DFT results

bare amorphous HfO2 surface, HfCl4 adsorbed on a full inhibitor layer of (dimethylamino)trimethylsilane (bound by SiMe3(NMe2) → SiC3H9* + C2H6N*; 0.8 per nm²), simulation cell cross-section 1.19 nm² by transition-state theory on r2SCAN+rVV10 (remark: not checked against measurements; one patch of a glass that a learned potential made; with estimated vibrations) → molecular desorption activation energy from the local Arrhenius slope at 250 °C 2.96 eV, log10 of the attempt frequency for molecular desorption in s⁻¹ at 250 °C 17.1, log10 of the molecular desorption rate constant in s⁻¹ at 150 °C -18.2, log10 of the molecular desorption rate constant in s⁻¹ at 250 °C -11.4, log10 of the molecular desorption rate constant in s⁻¹ at 350 °C -6.9
NH2/NH-terminated amorphous Si3N4 (4.3 NH2/nm², 4.3 NH/nm²), bis(ethylcyclopentadienyl)ruthenium adsorbed, simulation cell cross-section 1.16 nm² by transition-state theory on ωB97M-V//r2SCAN+rVV10 (remark: not checked against measurements; crowded by its periodic images; one patch of a glass that a learned potential made; the slab has a lower form) → molecular desorption activation energy from the local Arrhenius slope at 250 °C 0.93 eV, log10 of the molecular desorption rate constant in s⁻¹ at 150 °C 6.5, log10 of the molecular desorption rate constant in s⁻¹ at 250 °C 8.6, log10 of the molecular desorption rate constant in s⁻¹ at 350 °C 10.0, log10 of the molecular desorption rate constant in s⁻¹ at 450 °C 11.1
a-SiO2 (4.1 OH/nm²), bis(cyclopentadienyl)ruthenium adsorbed on a full inhibitor layer of butylphosphonic acid (bound by BuPO3H2 + OH* → PC4H10O3* + H2O; 3.4 per nm²), less one molecule per cell,, simulation cell cross-section 1.45 nm² by transition-state theory on rev-vdW-DF2//r2SCAN+rVV10 (remark: not checked against measurements; one patch of a glass that a learned potential made; the slab has a lower form; with estimated vibrations) → molecular desorption activation energy from the local Arrhenius slope at 250 °C 0.75 eV, log10 of the molecular desorption rate constant in s⁻¹ at 150 °C 7.3, log10 of the molecular desorption rate constant in s⁻¹ at 250 °C 9.1, log10 of the molecular desorption rate constant in s⁻¹ at 350 °C 10.2
clean Mo(110) surface, bis(ethylcyclopentadienyl)ruthenium adsorbed on a full inhibitor layer of trimethoxy(propyl)silane (bound by Si(nPr)(OMe)3 → SiC5H13O2* + CH2O* + ½ H2; 2.0 per nm²), simulation cell cross-section 1.54 nm² by transition-state theory on rev-vdW-DF2//r2SCAN+rVV10 (remark: not checked against measurements; with estimated vibrations) → molecular desorption activation energy from the local Arrhenius slope at 250 °C 0.58 eV, log10 of the molecular desorption rate constant in s⁻¹ at 150 °C 11.4, log10 of the molecular desorption rate constant in s⁻¹ at 250 °C 12.7